DFT results

With DFT (PBE), we obtain for the (001) face of PtSn₄ [#68] (13.1 Å slab) a surface energy γ of 0.59 J/m2.

Calculations on a nanosheet of ordered Hf₀.₇₅Ti₀.₂₅Se₂ [#12] (2-layer-thick film) with PET-MAD-S 1.6+D3(BJ) (machine-learned potential) yield an energy of cleavage of 0.37 J/m2.